First-principles data

compound	symmetry	functional	enthalpy of formation [eV atom⁻¹]
SrMnCoP$_2$	I$\bar{4}$m2, #119	hybrid DFT (HSE06)	-0.41